Ti2NiB2 (P4/mbm, tetragonal), Pd dopant on a Ni site (Pd_Ni), 1 in every 8 substituted; GGA-PBEsol; substitution energy 0.16 eV
zirconium trisulphide (ZrS3) (P2_1/m, monoclinic), Al dopant on a S site (Al_S) (site 2 of 3), 1 in every 36 substituted; HSE06+D3(BJ) (remark: doubtful: it includes the strain energy of another functional's geometry); substitution energy 1.54 eV
Al2AsSb (Cm, monoclinic), Se dopant on a Sb site (Se_Sb) (site 1 of 3), 1 in every 8 substituted; PET-MAD-S 1.6 (machine-learned potential); substitution energy -1.40 eV
La2Ag4InGa3 (P-4m2, tetragonal), Sn dopant on an In site (Sn_In), 1 in every 4 substituted; vdW-DF (remark: doubtful: it includes the strain energy of another functional's geometry); substitution energy -0.13 eV